DFT results

dititanium carbide [P-3m1, trigonal] by PBEsol => density of states within about 0.2 eV of the Fermi level 0.758 states/eV per atom, mean Fermi velocity 2.429 10⁵ m/s
AlAs2Ga3N2 [Cmm2, orthorhombic] by PBEsol => density of states within about 0.2 eV of the Fermi level 0.177 states/eV per atom
ordered Mo0.5W0.5C [P63/mmc, hexagonal] by LDA => density of states within about 0.2 eV of the Fermi level 0.272 states/eV per atom
TaMo2N [C2/m], on the lattice of TaV2N by HSE06 => density of states within about 0.2 eV of the Fermi level 0.397 states/eV per atom, mean Fermi velocity 6.610 10⁵ m/s
YPb2 [Cmcm] by HSE06 => density of states within about 0.2 eV of the Fermi level 0.457 states/eV per atom
YRhInGa4 [P4/mmm] by AM05+SOC => density of states within about 0.2 eV of the Fermi level 0.278 states/eV per atom
HfOSTi [R3m, rhombohedral] by PBEsol => density of states within about 0.2 eV of the Fermi level 0.472 states/eV per atom, mean Fermi velocity 3.929 10⁵ m/s, shear modulus (Hill average) 96.80 GPa, Young's modulus (Hill average) 247.6 GPa, elastic constant C11 295.0 GPa, elastic constant C12 116.1 GPa
Ni3Ge [P63/mmc], on the lattice of Ni3Sn by PBEsol => density of states within about 0.2 eV of the Fermi level 0.844 states/eV per atom